We ran PBEsol on r2SCAN geometries on Te on Cu's site at the coherent twin boundary on (111) in Cu (Fm-3m) (remark: not checked against measurements) and found that its E_seg at the site nearest the fault plane, negative for binding is -0.081 eV.
We ran BEEF-vdW on rescaled rev-vdW-DF2 geometries on aluminum incorporated at one Sc lattice site 2.6 Å beneath the ScSi(010) surface (Sc-terminated) (axes c < a < b) (remark: the same calculation in rev-vdW-DF2 missed its lab check on pure metals; reference state: run without spin, though it may be magnetic) and found that its segregation energy E_seg with respect to the same type of site at a depth of 4.8 Å (negative if this site is favoured) is 0.04 eV.
We ran RPBE on rescaled r2SCAN geometries (VASP) on Rh_Ru at the ISF on the (111) plane in Ru (Fm-3m) (remark: not checked against measurements) and found that its E_seg at the site nearest the fault plane, negative for binding is 0.198 eV and its minimum segregation energy among sites near the fault, negative if attractive is -0.019 eV.
We ran PBEsol on rescaled r2SCAN geometries (VASP) on Se substituting for Ge at the (111) coherent twin boundary in Ge (Fd-3m) (defect charge of 0) (remark: not checked against measurements) and found that its E_seg at the site nearest the fault plane, negative for binding is -0.096 eV and its minimum segregation energy among sites near the fault, negative if attractive is -0.170 eV.
When Zr on Si's site at the intrinsic stacking fault on (111) in Si (Fd-3m) (charge 0) is calculated with r2SCAN (VASP) (remark: not checked against measurements; a lower structure may be missing), the E_seg at the site nearest the fault plane, negative for binding is -0.511 eV, the minimum segregation energy among sites near the fault, negative if attractive is -0.519 eV and the change in fault energy per 1% of sites, estimated for a dilute random solid solution is -22.8 mJ/m².
When Al in place of one Rh atom 1.2 Å below the Rh(110) surface is calculated with RPBE on rescaled rev-vdW-DF2 geometries (remark: the same calculation in rev-vdW-DF2 missed its lab check on pure metals; reference state: run without spin, though it may be magnetic), the segregation energy E_seg with respect to the same type of site at a depth of 5.2 Å (negative if this site is favoured) is -0.18 eV.
When beryllium on the gallium site at the (10-10) inversion domain boundary (IDB*) in GaN (P6_3mc) (defect charge of -1) is calculated with PBEsol on r2SCAN geometries (remark: not checked against measurements), the E_seg at the site nearest the fault plane, negative for binding is -0.131 eV.
When Ga in place of one Mo atom in the top plane of the Mo(100) surface is calculated with r2SCAN+rVV10 on rescaled rev-vdW-DF2 geometries (remark: the same calculation in rev-vdW-DF2 missed its lab check on pure metals; reference state: run without spin, though it may be magnetic), the segregation energy E_seg with respect to the same type of site at a depth of 4.6 Å (negative if this site is favoured) is -1.91 eV.
When As occupying the C lattice site at a (4,4)-type quadruple Shockley fault lying in the (0001) plane of SiC (P6_3mc) (4H polytype, Zhdanov notation read towards the Si face, charge state +1) is calculated with PBEsol on rescaled r2SCAN geometries (VASP) (remark: not checked against measurements; uncertain by about 0.01 eV from the potential step across the fault), the energy change on moving the guest from a bulk cubic site on its lower-energy side of the polar fault to the site nearest the fault plane (negative if bound) is 0.135 eV and the energy change on moving the guest from a bulk cubic site on its lower-energy side of the polar fault to the lowest-energy site near the fault (negative if bound) is 0.113 eV.
We ran r2SCAN+rVV10 on rescaled rev-vdW-DF2 geometries on one nickel atom incorporated on the cobalt sublattice of CoSi at 0.1 Å below the Co/Si-terminated (100) face (remark: the same calculation in rev-vdW-DF2 missed its lab check on pure metals; the slab may have a lower magnetic state) and found that its segregation energy E_seg with respect to the same type of site at a depth of 4.3 Å (negative if this site is favoured) is -0.40 eV.
We ran DFT-r2SCAN on Cd substituting for Ag at the unstable stacking fault for 1/6[11-2] slip on (111) in Ag (Fm-3m) (remark: not checked against measurements) and found that its E_seg at the site nearest the fault plane, negative for binding is -0.017 eV and its change in fault energy per 1% of sites, estimated for a dilute random solid solution is -0.2 mJ/m².
We ran PBEsol on r2SCAN geometries on interstitial Li at the intrinsic stacking fault on (111) in BN (F-43m) (charge +1) (remark: not checked against measurements) and found that its minimum segregation energy over sites in the planar fault, for the side of the polar fault on which the defect has the lower energy, negative if bound to the fault is -0.655 eV.
We ran r2SCAN (VASP) on Nb substituting for Sc at the (111) antiphase boundary in Al3Sc (Pm-3m) (R = 1/2[1-10]) (remark: not checked against measurements; the reference site may not be converged) and found that its E_seg at the site nearest the fault plane, negative for binding is -0.419 eV and its change in the fault energy per 1% of sites (of the Sc sites, estimated for a dilute random solution) is -5.0 mJ/m².
We ran PBEsol on r2SCAN geometries on Sn substituting for In at the I2 intrinsic stacking fault on (0001) in InN (P6_3mc) (defect charge of +1) (remark: not checked against measurements) and found that its dopant segregation energy at the site closest to the fault plane, taken from the side of the polar fault with the lower dopant energy, negative values meaning segregation is favored is 0.111 eV and its dopant segregation energy at the most favorable site near the fault, taken from the side of the polar fault with the lower dopant energy, negative values meaning segregation is favored is 0.004 eV.
When Te substituting for Pt at the (111) coherent twin boundary in Pt (Fm-3m) is calculated with PBEsol on r2SCAN geometries (remark: not checked against measurements), the E_seg at the site nearest the fault plane, negative for binding is -0.147 eV.
We ran PBEsol on r2SCAN geometries on Ag substituting for Ir at the (111) coherent twin boundary in Ir (Fm-3m) (remark: not checked against measurements) and found that its E_seg at the site nearest the fault plane, negative for binding is -0.162 eV.
We ran HSE06 on r2SCAN geometries on thallium on an aluminum site at an I1-type (0001) stacking fault in AlN (P6_3mc) (defect charge of 0) (remark: not checked against measurements) and found that its E_seg at the site nearest the fault plane, negative for binding is -0.129 eV and its minimum segregation energy among sites near the fault, negative if attractive is -0.197 eV.
When Te_Se at the ISF on the (111) plane in ZnSe (F-43m) (defect charge of 0) is calculated with DFT-r2SCAN (remark: not checked against measurements), the E_seg at the site nearest the fault plane, negative for binding is -0.005 eV and the change in fault energy per 1% of sites, estimated for a dilute random solid solution is 0.1 mJ/m².
We ran RPBE on rescaled rev-vdW-DF2 geometries on the In_Ni substitutional defect 0.7 Å beneath the Ni-terminated (100) surface of δ-Ni2Si (b < a < c setting, In relaxes off-site) (remark: the same calculation in rev-vdW-DF2 missed its lab check on pure metals; reference state: a host atom moved far off its site) and found that its segregation energy E_seg with respect to the same type of site at a depth of 3.8 Å (negative if this site is favoured) is -2.52 eV.
When Ge substituting for P at the (111) coherent twin boundary in InP (F-43m) (rotation-type twin, total supercell charge -1) is calculated with HSE06 on r2SCAN geometries (VASP) (remark: not checked against measurements; uncertain by about 0.005 eV from the potential step across the fault), the dopant segregation energy at the site closest to the fault plane, taken from the side of the polar fault with the lower dopant energy, negative values meaning segregation is favored is 0.020 eV and the dopant segregation energy at the most favorable site near the fault, taken from the side of the polar fault with the lower dopant energy, negative values meaning segregation is favored is 0.007 eV.
We ran DFT-r2SCAN on substitutional Co on the Ta site at a stacking fault on the (0001) plane in TaSi2 (P6_222) (R = 1/6[2-1-10]) (remark: not checked against measurements; the guest's magnetic state differs between sites) and found that its E_seg at the site nearest the fault plane, negative for binding is 0.420 eV, its minimum segregation energy among sites near the fault, negative if attractive is -0.144 eV and its change in fault energy per 1% of sites, estimated for a dilute random solid solution is -0.1 mJ/m².
When interstitial Cu at the (110) antiphase boundary in GaSb (F-43m) (defect charge of +1) is calculated with r2SCAN (VASP) (remark: not checked against measurements), the E_seg at the most favorable fault site, negative for attraction to the fault is -0.067 eV.
When Cu substituting for Nb at the unstable stacking fault for 1/2[1-11] slip on (110) in Nb (Im-3m) is calculated with RPBE on r2SCAN geometries (remark: not checked against measurements), the E_seg at the site nearest the fault plane, negative for binding is -0.011 eV.
We ran PBEsol on r2SCAN geometries on Zn-site Ca at the (11-20) prism-plane stacking fault in ZnO (P6_3mc) (R = 1/2[1-101], q = 0) (remark: not checked against measurements) and found that its E_seg at the site nearest the fault plane, negative for binding is -0.122 eV.